Calculations on a (100) film of TiO2 (about 12 Å thick) with GGA-PBE yield an E_vac − E_CBM of 4.29 eV. With r²SCAN, we obtain for the (100) surface plane of TiMoC (I4̄m2) (film 6.3 angstroms in thickness) a surface formation energy of 2.23 J/m2. With WC, we obtain for P replacing Se in a sheet of In₂SeS (on 1 of 9 sublattice sites) (remark: doubtful) an E_vac − E_CBM of 5.56 eV. Calculations on the (112̄0) surface plane of In₄NP₂As (R3m) (film 4.0 angstroms in thickness) with RPBE yield a computed minimum vertical band gap of 1.798 eV. With r²SCAN, we obtain for Cu replacing Ni in NiZnAl₄ (I422) (on 1 of 4 sublattice sites) (remark: doubtful: it includes the strain energy of another functional's geometry) an energy of substitution of 0.96 eV. Calculations on hexagonal ZnS with HSE yield a computed E_gap of 3.74 eV. Experiment gives ZnS (P63mc) a band gap of 3.91 eV (2H, 2 K, gap at Gamma). Calculations on the (110) surface of zinc-blende GaN (F-43m) (15.9 Å film) with optB86b-vdW yield an IP of 5.97 eV. In the lab, GaN (P63mc) shows an ionisation energy of 7.5 eV (p-type; sum of electron affinity and band gap). Calculations on ZnGeAsP (I2₁2₁2₁) with PBEsol+D3(BJ) yield a hole effective mass (harmonic mean over directions) of 0.094 m₀. With GGA-PBE, we obtain for Ag replacing Pt in FePtNi₆ (P4/mmm) (on 1 of 4 sublattice sites) a density of states N(E) averaged over approximately EF ± 0.4 eV of 1.136 states/eV per atom, a spin polarisation in the vicinity of the Fermi level of -54.99 %, a total magnetization of the cell of 27.69 Bohr magnetons and a highest spin moment of any atom of 2.894 Bohr magnetons. With DFT-LDA, we obtain for Sb replacing Si in Ge₃Si₃N₈ (P31c) (on 1 of 6 sublattice sites) a computed maximum gap around the Fermi energy of 1.350 eV and a computed energy separation between the highest filled and lowest empty states of 0.000 eV. With GGA-PBEsol, we obtain for the (112̄0) surface plane of GaAlN₂ (P3m1) (film 9.4 angstroms in thickness) a surface formation energy of 2.15 J/m2. Calculations on Te substituting for Br in WSBr (F-43m) (12.5% Te) with GGA-PBE yield an a-axis lattice constant of 10.11 Å, an avg. dopant–NN distance (3 neighbors) of 2.817 Å and a per-atom volume change ΔV/V0 of 1.338 %. Calculations on TiAu₄ (I4/m) with r2SCAN+rVV10 yield a density of states N(E) averaged over approximately EF ± 0.2 eV of 0.650 states/eV per atom. With DFT-LDA, we obtain for the (112̄0) surface plane of PdNi (R3̄m) (film 4.0 angstroms in thickness) a surface formation energy of 2.60 J/m2. With r²SCAN, we obtain for the (112̄0) surface plane of KYS₂ (R3̄m) (film 8.1 angstroms in thickness) an IP of 4.92 eV. Calculations on the (110) surface plane of zinc-blende TaC (film 5.1 angstroms in thickness) with GGA-PBE yield a computed E_gap of 0.00 eV.